Calculated properties

Compound & Case & Theory & Remark & Result \\
\hline
gaseous Al(C2H5)2(hfac) & 10 Pa in 100 Pa of N2, hfac: hexafluoroacetylacetonate & unimolecular rate theory on ωB97M-V//PBE0-D3(BJ) & this method missed its lab check on main-group rates; faster routes may be missing & log10 of an upper bound on the total one-step unimolecular decomposition rate in s⁻¹ (100 °C) -13.0; log10 of an upper bound on the total one-step unimolecular decomposition rate in s⁻¹ (200 °C) -5.9; log10 of an upper bound on the total one-step unimolecular decomposition rate in s⁻¹ (300 °C) -1.4; log10 of an upper bound on the total one-step unimolecular decomposition rate in s⁻¹ (400 °C) 1.8; temperature at which an upper bound on the total one-step unimolecular decomposition rate reaches 0.01 s⁻¹ 285 °C \\
gaseous HCl & 10 Pa diluted in 100 Pa N2 & unimolecular rate theory on ωB97M-V//PBE0-D3(BJ) & this method missed its lab check on main-group rates & log10 of an upper bound on the total one-step unimolecular decomposition rate in s⁻¹ (100 °C) -52.8; log10 of an upper bound on the total one-step unimolecular decomposition rate in s⁻¹ (200 °C) -40.2; log10 of an upper bound on the total one-step unimolecular decomposition rate in s⁻¹ (300 °C) -32.0; log10 of an upper bound on the total one-step unimolecular decomposition rate in s⁻¹ (400 °C) -26.3 \\
gaseous HF & 10 Pa diluted in 100 Pa N2 & unimolecular rate theory on CCSD(T)//PBE0-D3(BJ) & the same calculation in ωB97M-V missed its lab check on main-group rates & log10 of an upper bound on the total one-step unimolecular decomposition rate in s⁻¹ (100 °C) -71.6; log10 of an upper bound on the total one-step unimolecular decomposition rate in s⁻¹ (200 °C) -55.0; log10 of an upper bound on the total one-step unimolecular decomposition rate in s⁻¹ (300 °C) -44.2; log10 of an upper bound on the total one-step unimolecular decomposition rate in s⁻¹ (400 °C) -36.7 \\
gaseous cyclo[C(CH2CH3)(SiCl3)CHCHCHCH] & 10 Pa diluted in 100 Pa N2 & unimolecular rate theory on ωB97M(2)//PBE0-D3(BJ) & the same calculation in ωB97M-V missed its lab check on main-group rates; faster routes may be missing & log10 of an upper bound on the total one-step unimolecular decomposition rate in s⁻¹ (100 °C) -21.4; log10 of an upper bound on the total one-step unimolecular decomposition rate in s⁻¹ (200 °C) -12.4; log10 of an upper bound on the total one-step unimolecular decomposition rate in s⁻¹ (300 °C) -6.5; log10 of an upper bound on the total one-step unimolecular decomposition rate in s⁻¹ (400 °C) -2.4; temperature at which an upper bound on the total one-step unimolecular decomposition rate reaches 0.01 s⁻¹ 410 °C \\
gaseous WF6 & 10 Pa diluted in 100 Pa N2 & unimolecular rate theory on ωB97M(2)//PBE0-D3(BJ) & the same calculation in ωB97M-V missed its lab check on main-group rates & log10 of an upper bound on the total one-step unimolecular decomposition rate in s⁻¹ (100 °C) -49.3; log10 of an upper bound on the total one-step unimolecular decomposition rate in s⁻¹ (200 °C) -34.9; log10 of an upper bound on the total one-step unimolecular decomposition rate in s⁻¹ (300 °C) -25.5; log10 of an upper bound on the total one-step unimolecular decomposition rate in s⁻¹ (400 °C) -18.9 \\
gaseous cyclo[C(CCH)CHCHCHCHCH] & 10 Pa in 100 Pa of N2 & unimolecular rate theory on ωB97M-V//PBE0-D3(BJ) & this method missed its lab check on main-group rates; faster routes may be missing & log10 of an upper bound on the total one-step unimolecular decomposition rate in s⁻¹ (100 °C) -49.2; log10 of an upper bound on the total one-step unimolecular decomposition rate in s⁻¹ (200 °C) -35.1; log10 of an upper bound on the total one-step unimolecular decomposition rate in s⁻¹ (300 °C) -25.9; log10 of an upper bound on the total one-step unimolecular decomposition rate in s⁻¹ (400 °C) -19.4 \\
gaseous CHCNH2 & 10 Pa diluted in 100 Pa N2 & unimolecular rate theory on ωB97M-V//PBE0-D3(BJ) & this method missed its lab check on main-group rates; faster routes may be missing & log10 of an upper bound on the total one-step unimolecular decomposition rate in s⁻¹ (100 °C) -34.3; log10 of an upper bound on the total one-step unimolecular decomposition rate in s⁻¹ (200 °C) -24.0; log10 of an upper bound on the total one-step unimolecular decomposition rate in s⁻¹ (300 °C) -17.4; log10 of an upper bound on the total one-step unimolecular decomposition rate in s⁻¹ (400 °C) -12.8 \\
gaseous CH3 & 10 Pa diluted in 100 Pa N2 & unimolecular rate theory on r2SCAN-D4//PBE0-D3(BJ) & the same calculation in ωB97M-V missed its lab check on main-group rates & log10 of an upper bound on the total one-step unimolecular decomposition rate in s⁻¹ (100 °C) -51.6; log10 of an upper bound on the total one-step unimolecular decomposition rate in s⁻¹ (200 °C) -38.3; log10 of an upper bound on the total one-step unimolecular decomposition rate in s⁻¹ (300 °C) -29.7; log10 of an upper bound on the total one-step unimolecular decomposition rate in s⁻¹ (400 °C) -23.7 \\